Calculated properties

ωB97M-V//PBE0-D3(BJ) predicts that the gas-phase reaction Ni(CO)3(NH3) → Ni(CO)2(NH3) + CO (remark: this method missed its lab check; unsure, as CCSD(T) disagrees) has a Gibbs energy of reaction at 500 K and 1 bar of 12 kJ/mol and a Gibbs energy of reaction at 700 K and 1 bar of -21 kJ/mol.